{"formula": "CdH10C8O12", "sg": "P-1", "xc": "r2SCAN+rVV10", "bulk modulus [GPa]": 31}
{"formula": "orthorhombic ordered Hf0.5Ti0.5Au3", "sg": "Pmm2", "xc": "r2SCAN", "bulk modulus [GPa]": 164}
{"formula": "cubic Y6In2O", "sg": "Fm-3m", "xc": "r2SCAN", "bulk modulus [GPa]": 65}
{"formula": "GdTa3O9", "sg": "C2/m", "xc": "r2SCAN", "bulk modulus [GPa]": 198}